Crystal  Symmetry  Case  Functional  Remark  Surface energy per unit area [J m-2]
BaBiSe3  P212121  (001) surface  r²SCAN  -  0.36
TiPbO3  No. 160  (11-20) facet  r²SCAN  may be polar  2.83